Computed values

Compound & Space group & System & Method & Remark & Result \\
\hline
orthorhombic ThGe$_2$ (thorium digermanide) & Cmmm, #65 & (010)-oriented surface & DFT-r2SCAN & on (010), O next to Th, H to Ge and Th & barrier to splitting adsorbed H2O in r2SCAN 0.45 eV; transition-state energy for splitting H2O in r2SCAN -0.423 eV; energy of H2O's fragments side by side in r2SCAN -1.29 eV \\
CoNi7Si8 & P-1 & (01-2) surface, no spin & DFT-r2SCAN & - & work function 4.62 eV \\
tetragonal GaNi$_2$Li (100) & I4/mmm, #139 & spin polarisation off & DFT-r2SCAN & - & surface energy 1.56 J/m² \\
cubic Ni$_4$ZrMg & F$\bar{4}$3m, #216 & - & DFT-r2SCAN & - & energy of formation -0.38 eV per atom \\
Tl2Cu2Hf3Se8 & C2/m & - & a search for surface states (r²SCAN) & a narrow gap among heavy atoms, without spin-orbit coupling & theoretical reach of empty surface states into the gap 0.00 eV; theoretical reach of filled surface states into the gap 0.00 eV; theoretical part of the gap that surface states fill 0.00 eV \\
c-boron arsenide & - & - & DFT-r2SCAN & - & elongation of the equilibrium shape 1; flatness of the equilibrium shape 1; mean surface energy of the equilibrium shape 1.61 J/m²; formation energy of a 5 nm particle 0.069 eV per atom; sphericity of the equilibrium shape 0.954 \\
tetragonal Al$_2$Au$_2$La & P4/nmm, #129 & neutral aluminum monovacancy & DFT-r2SCAN & - & change of the net moment by a vacancy 0.00 μB \\
MnSiF6 & R-3 & - & DFT-HSE06 & - & theoretical band gap 6.89 eV \\
orthorhombic CoB (cobalt monoboride) & Pnma, #62 & (210)-oriented surface & DFT-r2SCAN & on (210), O next to B, H to Co & barrier to splitting adsorbed H2O in r2SCAN 1.10 eV; barrier to splitting gaseous H2O in r2SCAN 0.52 eV; transition-state energy for splitting H2O in r2SCAN 0.517 eV \\
orthorhombic Pb$_{24}$O$_{23}$S & Amm2, #38 & - & HSE06+D3 & - & net moment 0.00 μB per atom \\
rhombohedral CuGeAsTe (0001) & R3m, #160 & - & RPBE & on the As side of (0001), next to As and Ge & barrier to splitting gaseous N2 in RPBE 4.05 eV; energy of N2's fragments side by side in RPBE 3.34 eV; transition-state energy for splitting N2 in RPBE 4.05 eV \\
monoclinic ScGeTe$_3$ & P2$_1$/m, #11 & - & r²SCAN+rVV10 & - & theoretical band gap 0.00 eV \\